## La2O in P4/mmm
r2SCAN results
line resistivity at 8 nm linewidth and 300 K (square cross-section, r2SCAN with any spin-orbit coupling correction): 61.7 micro-ohm cm
Drude scattering time τ at room temperature: 3.0 fs
electrical resistivity due to phonon scattering at 77 K in the Ziman approximation, using r2SCAN with any correction for spin-orbit interaction: 11.61 micro-ohm cm
plasma energy ħω_p (r2SCAN): 5.31 eV
d ln ρe-ph/dT at room temperature (r2SCAN, SOC-corrected where applicable): 0.350 % per K
r2SCAN electrical resistivity anisotropy ratio (max/min, including any SOC correction): 1.14

## MgAl2SiP4 (010) in Pmc21
r2SCAN+rVV10 results
remark: may be polar
surface energy γ: 1.21 J m-2

## Ti3Ir2ZnC in Fd-3m
PBEsol results
density: 10.77 g cm⁻³
energy relative to competing phases: 82 meV per atom
D(EF): 0.52 per eV per atom

## Y15Bi4Mg5AsSe15 in Pmm2
r2SCAN+rVV10 results
average volume per atom: 24.7 A^3/atom